| crystal | symmetry | functional | remark | top zone-centre optical mode [1/cm] |
|---|---|---|---|---|
| GeSSe | P3m1 | RPBE+D3 | without LO-TO splitting | 348 |
| Co3Ni2Si10 (cobalt nickel silicide) | C2/m, no. 12 | GFN1-xTB (tight binding) | without LO-TO splitting | 370 |
| In3Ga2PSb4 | R3m | PET-OMAD-S (machine-learned potential) | without LO-TO splitting | 328 |
| tin diselenide (SnSe2) | P42/mnm, no. 136 | PBEsol | without LO-TO splitting | 203 |